Calculated properties

crystal & space group & case & theory & r_min(Ca–O), charge state q = 0 [Å] & Ca dopant offset from the lattice site at q = 0 [Å] & r_min(Ca–O), charge state q = -2 [Å] & Ca dopant offset from the lattice site at q = -2 [Å] \\
\hline
tetragonal lead titanate & P4mm, No. 99 & calcium dopant on a titanium site & r²SCAN & 2.22 & 0.08 & 2.19 & 0.12 \\